an adlayer of CH3C on Co/Si-terminated CoSi(100), 1.17 nm² cell
functional: rev-vdW-DF2
φ (coverage 0.9 nm⁻²): 4.58 eV
average net Bader charge on each adsorbate at 0.9 nm^-2: -1.52 e
φ (coverage 2.6 nm⁻²): 4.27 eV
average net Bader charge on each adsorbate at 2.6 nm^-2: -1.52 e
φ (coverage 4.3 nm⁻²): 3.98 eV
average net Bader charge on each adsorbate at 4.3 nm^-2: -1.52 e

tantalum nitride (TaN) [P6̄m2], free-standing 1.14 nm diameter [2-1-10] nanowire, modeled as a periodic Ta₁₄N₁₄ cell of 28 atoms
functional: r2SCAN
remark: this method missed its lab check on elements' work functions; magnetic here, unlike the bulk, perhaps spuriously
work function: 4.51 eV

an adlayer of NH3 on Si-terminated CoSi2(111), 1.12 nm² cell
functional: rev-vdW-DF2
φ (coverage 0.9 nm⁻²): 4.09 eV
average net Bader charge on each adsorbate at 0.9 nm^-2: 0.02 e
φ (coverage 3.6 nm⁻²): 2.23 eV
average net Bader charge on each adsorbate at 3.6 nm^-2: -0.05 e

ruthenium aluminide (RuAl) [Pm3̄m], free-standing 1.33 nm diameter [111] nanowire, modeled as a periodic Al₂₇Ru₂₇ cell of 54 atoms
functional: r2SCAN
remark: this method missed its lab check on elements' work functions; magnetic here, unlike the bulk, perhaps spuriously
work function: 4.65 eV

W [Im-3m], free-standing 4.04 nm thick (110) film, 18 atomic layers
functional: PBEsol on rescaled r2SCAN geometries
remark: this method missed its lab check on elements' work functions
work function: 4.89 eV

bare TiN(100) following hydrogen adsorption, 22.4 × 10¹⁴ cm⁻² H added, surface unit cell of 0.71 nm²
functional: rev-vdW-DF2//r2SCAN+rVV10
remark: a rebuilt layer, which a real surface needn't reach
work function Φ: 2.79 eV
ΔΦ relative to the unmodified surface: -0.40 eV

layer of Nb adatoms on the Si-terminated (101̄2) surface of NbSi₂, 1.53 nm² surface supercell
functional: rev-vdW-DF2
φ (coverage 0.7 nm⁻²): 4.56 eV
average net Bader charge on each adsorbate at 0.7 nm^-2: 0.64 e

Mo(110) + 0.5 ML O (2×1, 3-fold hollow) + 14.3 Cl(ads) per nm², surface unit cell of 1.12 nm²
functional: rev-vdW-DF2//r2SCAN+rVV10
remark: a rebuilt layer, which a real surface needn't reach; r2SCAN+rVV10 missed its lab check on level shifts
work function Φ: 5.52 eV
ΔΦ relative to the unmodified surface: 0.19 eV

F-covered Al(100) at a coverage of 6.3 F atoms/nm², starting from the clean surface, surface unit cell of 1.27 nm²
functional: RPBE//r2SCAN+rVV10
remark: a rebuilt layer, which a real surface needn't reach; r2SCAN+rVV10 missed its lab check on level shifts
work function Φ: 5.11 eV
ΔΦ relative to the unmodified surface: 0.87 eV

Br-covered Cu(110) at a coverage of 8.4 Br atoms/nm², starting from the clean surface, surface unit cell of 0.72 nm²
functional: r2SCAN+rVV10
remark: this method missed its lab check on level shifts
work function Φ: 5.32 eV
ΔΦ relative to the unmodified surface: 0.77 eV

C₂H₄ adlayer on the Rh(211) surface, 1.07 nm² surface supercell
functional: rev-vdW-DF2
φ (coverage 3.7 nm⁻²): 4.36 eV
average net Bader charge on each adsorbate at 3.7 nm^-2: -0.15 e
φ (coverage 4.7 nm⁻²): 4.34 eV
average net Bader charge on each adsorbate at 4.7 nm^-2: -0.16 e
φ (coverage 5.6 nm⁻²): 4.36 eV
average net Bader charge on each adsorbate at 5.6 nm^-2: -0.17 e

atomic carbon overlayer on the Ni/Si-terminated (010) surface of NiSi (b < a < c setting), 1.16 nm² surface supercell
functional: rev-vdW-DF2
φ (coverage 0.9 nm⁻²): 5.04 eV
average net Bader charge on each adsorbate at 0.9 nm^-2: -1.86 e
φ (coverage 3.5 nm⁻²): 5.16 eV
average net Bader charge on each adsorbate at 3.5 nm^-2: -1.84 e
φ (coverage 5.2 nm⁻²): 5.20 eV
average net Bader charge on each adsorbate at 5.2 nm^-2: -1.87 e

coherent epitaxial Co film on Fe(100), 2 ML film
functional: r2SCAN+rVV10
work function Φ: 4.15 eV
nearest-neighbour distance between first-layer atoms and substrate Fe atoms: 2.49 Å
Bader charge per atom in the first layer: -0.14 e
unsigned Hirshfeld spin moment per atom in the outermost layer: 2.01 Bohr magnetons
d-band centre of the outermost atomic layer, referenced to the Fermi energy: -1.72 eV

molybdenum phosphide (MoP) [P6̄m2], free-standing 0.58 nm diameter [2-1-10] nanowire, modeled as a periodic Mo₃P₃ cell of 6 atoms
functional: RPBE on rescaled r2SCAN geometries
remark: this method missed its lab check on elements' work functions
work function: 4.15 eV

an adlayer of atomic N on Hf/N-terminated HfN(100), 1.03 nm² cell
functional: rev-vdW-DF2
remark: the program warned about an electronic state
φ (coverage 1.0 nm⁻²): 3.44 eV
average net Bader charge on each adsorbate at 1.0 nm^-2: -1.38 e

lone Bi atom on a free-standing graphene sheet with a 555777-type double vacancy, adsorption geometry, 70-atom sheet under periodic boundary conditions
functional: r2SCAN+rVV10
work function of the face carrying the atom: 4.40 eV